First-principles data

1. Ni2Pd2Si (space group Cmmm): PET-OMat-S (machine-learned potential) volume 13.7 A^3/atom
2. HfIn₅Rh (space group P4/mmm), at 2 GPa: r2SCAN volume 21.1 A^3/atom